DFT results

Task: estimate the DD-r2SCAN result for the point defect Hg_Hf in monoclinic hafnium(IV) oxide (total magnetic moment 1 μB for q = -1 and 0 μB for q = -2).
Answer: E(-/2-) - E_VBM 1.81 eV and E_CBM - E(-/2-) 4.77 eV

Task: estimate the r2SCAN+rVV10 + SOC result for substitutional defect Rh_Pt in an unsupported 1T-PtSe2 sheet one monolayer thick (remark: such values missed their lab check).
Answer: E(+/0) - E_VBM -0.29 eV, E_CBM - E(+/0) 1.68 eV, ε(+1/0) vs. vacuum -6.04 eV, E(0/-) - E_VBM 0.41 eV, E_CBM - E(0/-) 0.99 eV and ε(0/-1) vs. vacuum -5.34 eV

Q: What does HSE06 give for the point defect Ag_i in anatase titanium(IV) oxide (remark: a lower state may be missing; less sure for a partly filled d or f shell; the host's gap is unsure; this method missed its lab check)?
A: The E(3+/2+) - E_VBM is 1.75 eV, the E_CBM - E(3+/2+) is 1.94 eV, the E(2+/+) - E_VBM is 2.01 eV and the E_CBM - E(2+/+) is 1.67 eV.

Q: What does r2SCAN with HSE06 band edges + a polaron self-interaction correction give for the point defect K_Mg in MgO (magnesium monoxide) in Fm-3m, cubic (remark: the host's gap may be too narrow; this method missed its lab check)?
A: The E(0/-) - E_VBM is 1.43 eV and the E_CBM - E(0/-) is 5.11 eV.

Q: What does HSE06 give for the V-on-Mo substitutional defect in freestanding 1L-MoS2 (2H, biaxial strain ε = +4%) (remark: depends on the cell's size; the carrier is lower when delocalised; such values missed their lab check)?
A: The E(+/0) - E_VBM is -0.30 eV, the E_CBM - E(+/0) is 1.59 eV and the ε(+1/0) vs. vacuum is -6.46 eV.

Q: What does HSE06 give for the point defect Bi_W in 2H-tungsten(IV) selenide (remark: spin-orbit coupling matters here, and is left out; a lower state may be missing; this method missed its lab check)?
A: The E(0/-) - E_VBM is 0.54 eV and the E_CBM - E(0/-) is 0.97 eV.

Task: estimate the r2SCAN with HSE06 band edges result for P on O's site in Pb2ZrTiO6 in R3m (on the 9b site with 1 Zr + 1 Ti + 1 Pb neighbours at a mean 2.19 Å) (remark: an unsure finite-size correction; the host's gap is unsure; this method missed its lab check).
Answer: E(5+/3+) - E_VBM 2.15 eV and E_CBM - E(5+/3+) 1.73 eV

Task: estimate the DD-RSH-CAM result for the point defect H_O in ordered Hf0.5Zr0.5O2 in P21, monoclinic (ordered alloy, substitution at a 2a site surrounded by 2 zirconium, 1 hafnium and 1 oxygen atoms, on average 2.21 Å away) (remark: the carriers may be the host's own; a charge may not be stable; this method missed its lab check).
Answer: E(+/0) - E_VBM 5.66 eV, E_CBM - E(+/0) 1.08 eV, E(0/-) - E_VBM 5.67 eV and E_CBM - E(0/-) 1.07 eV

Task: estimate the r2SCAN+rVV10 with HSE06 band edges result for Sb on W's site in 2H-WS2 in P63/mmc (remark: a charge may not be stable; this method missed its lab check).
Answer: E(-/2-) - E_VBM 1.48 eV and E_CBM - E(-/2-) 0.10 eV

Task: estimate the HSE06 result for an O_N-V_N pair in hexagonal gallium mononitride (ground-state structure at each charge state q) (remark: not checked against measurements).
Answer: E(+/0) - E_VBM 2.56 eV, pressure coefficient of ε(+1/0) − E_V -3 meV/GPa and d[E_C − ε(+1/0)]/dP 41 meV/GPa

Q: What does DD-RSH-CAM give for the point defect Ar_i in alpha-aluminum(III) oxide in R-3c, rhombohedral (remark: the carriers may be the host's own; a lower state may be missing; the host's gap may be too wide; this method missed its lab check)?
A: The E(0/2-) - E_VBM is 9.01 eV and the E_CBM - E(0/2-) is 0.97 eV.

Q: What does HSE06 on r2SCAN geometries give for an extra Al atom in hydrogenated amorphous carbon (a-C:H) with 36% H (mean over cells' lowest sites) (remark: not checked against measurements; the glass is a bond-switching model; an electronic state is unsure; charge or spin leaves the guest in some cells)?
A: The E(+/0) - E_VBM is 0.92 eV.

Q: What does DD-RSH-CAM give for the point defect Hf_Ta in anosovite-type tritantalum pentanitride (4c Wyckoff site, 6 N neighbors, mean distance 2.08 Å) (remark: spin-orbit coupling matters here, and is left out; less sure for a partly filled d or f shell; this method missed its lab check)?
A: The E(3+/-) - E_VBM is 0.84 eV and the E_CBM - E(3+/-) is 1.46 eV.

Task: estimate the r2SCAN with HSE06 band edges result for the point defect Ge_Y in beta-yttrium(III) fluoride (remark: the host's gap may be too narrow; this method missed its lab check).
Answer: E(+/-) - E_VBM 4.36 eV, E_CBM - E(+/-) 5.89 eV, E(-/2-) - E_VBM 8.62 eV and E_CBM - E(-/2-) 1.63 eV

Q: What does HSE06 give for the point defect Pt_Si in sinoite (disilicon dinitride oxide) (remark: spin-orbit coupling matters here, and is left out; less sure for a partly filled d or f shell; the host's gap may be too narrow)?
A: The E(2-/3-) - E_VBM is 4.58 eV, the E_CBM - E(2-/3-) is 2.02 eV, the E(3-/4-) - E_VBM is 5.60 eV and the E_CBM - E(3-/4-) is 1.00 eV.

Q: What does HSE06 give for the point defect Au_Si in elemental silicon-I (ground-state structure at each charge state q) (remark: the spin is unsure)?
A: The E(+/0) - E_VBM is 0.32 eV, the pressure coefficient of ε(+1/0) − E_V is 0 meV/GPa and the d[E_C − ε(+1/0)]/dP is -18 meV/GPa.
In the lab, Si (Fd-3m) shows a defect level above the valence band of 0.35 eV (for Au, donor).